| formula | space group | case | theory | result |
|---|---|---|---|---|
| MgYScPd2 | I-4m2 | - | DFT-PBEsol | min. optical phonon freq. at Γ (imag. as negative) 79.66 1/cm |
| NbCoMo4 | Cmm2 | +1.6% biaxial strain in the (001) plane | PET-MAD-S 1.6 (machine-learned potential) | min. optical phonon freq. at Γ (imag. as negative) 50.49 1/cm |
| Pb2MgSnSe4 | P2/m | - | SG4 | min. optical phonon freq. at Γ (imag. as negative) 37.96 1/cm |
| Sn2Pt2S7Te | Cm | sheared by +3.6% between the [001] and [010] axes | DFT-PBEsol | min. optical phonon freq. at Γ (imag. as negative) 65.65 1/cm |
| Ti4MoCu3 | P4mm | - | DFT-r2SCAN | min. optical phonon freq. at Γ (imag. as negative) 69.41 1/cm |
| Sc2PtAg | P4/mmm | at the lattice parameters of Sc2NiAg | DFT-PBEsol | min. optical phonon freq. at Γ (imag. as negative) 90.49 1/cm |
| Sn2STe | R-3m | at the lattice parameters of Pb2STe | DFT-PBEsol | min. optical phonon freq. at Γ (imag. as negative) -78.78 1/cm |
| In2Ga2P3Sb | R3m | - | DFT-PBEsol | min. optical phonon freq. at Γ (imag. as negative) 40.65 1/cm; κ_l,avg (300 K) 22.47 W/(m K); κ_L (⊥ c, 300 K) 24.81 W/(m K); lattice thermal conductivity (κ_xx + κ_yy + κ_zz)/3 at 300 K with one isotope per element 22.84 W/(m K) |
| ZrIr2SSe5 | Cm | at a pressure of 4.5 GPa | r²SCAN+rVV10 | min. optical phonon freq. at Γ (imag. as negative) 75.16 1/cm |
| KHCl2 | I4/mcm | - | PET-MAD-S 1.6 (machine-learned potential) | min. optical phonon freq. at Γ (imag. as negative) 74.18 1/cm |
| SiSSe | Ima2 | at a pressure of 2 GPa | HSE06+D3 | min. optical phonon freq. at Γ (imag. as negative) 79.91 1/cm |
| SrYScTe4 | P2/m | +2.4% biaxial strain parallel to (001), zero out-of-plane strain | PET-OMAD-S (machine-learned potential) | min. optical phonon freq. at Γ (imag. as negative) 46.38 1/cm |
| CaPbCdO2Br2 | Cm | - | SevenNet-l3i5 (machine-learned potential) | min. optical phonon freq. at Γ (imag. as negative) 35.26 1/cm |
| Nb3Ta2Mo | Amm2 | - | DFT-PBEsol | min. optical phonon freq. at Γ (imag. as negative) 121.7 1/cm; λ_ep 0.834; conduction-electron mean free path at 300 K 3.848 nm |
| NaRbBi2S4 | C2 | - | DFT-r2SCAN | min. optical phonon freq. at Γ (imag. as negative) 39.92 1/cm; mean electronic dielectric constant ε_∞ 5.726; isotropically averaged refractive index n(λ → ∞) 2.393 |
| Mn4Rh4BiSb3 | P-43m | - | PET-OMat-S (machine-learned potential) | min. optical phonon freq. at Γ (imag. as negative) 79.08 1/cm |
| Rb2AuCl | R-3m | - | DFT-r2SCAN | min. optical phonon freq. at Γ (imag. as negative) 53.90 1/cm; mean electronic dielectric constant ε_∞ 2.947; isotropically averaged refractive index n(λ → ∞) 1.717; birefringence Δn (n_e − n_o) -0.070 |
| Mg3Ga | Pm-3m | - | DFT (LDA) | min. optical phonon freq. at Γ (imag. as negative) 135.7 1/cm |
| Cu2Bi2O2SSe | P4mm | uniaxial [001] strain of -1.2% | MACE-MPA-0+D3(BJ) (machine-learned potential) | min. optical phonon freq. at Γ (imag. as negative) 54.97 1/cm |
| NaNiO2 | P21/c | +4.5% shear strain between [100] and [010] | PET-OMat-S (machine-learned potential) | min. optical phonon freq. at Γ (imag. as negative) 115.5 1/cm |
| Zn2SnSiAs4 | I-42m | (001) in-plane biaxial strain of -1.6% | DFT-r2SCAN | min. optical phonon freq. at Γ (imag. as negative) 70.27 1/cm |
| purple plague (AuAl2) | Fm-3m | +1.2% biaxial strain in the (001) plane | DFT-r2SCAN | min. optical phonon freq. at Γ (imag. as negative) 223.4 1/cm |
| K3In2Br5 | I4/mmm | sheared by +2.25% between the [110] and [001] axes | DFT-r2SCAN | min. optical phonon freq. at Γ (imag. as negative) 11.99 1/cm |
| Ba3PtO4 | I4/mmm | -1% biaxial strain in the (001) plane | DFT (LDA) | min. optical phonon freq. at Γ (imag. as negative) -28.68 1/cm |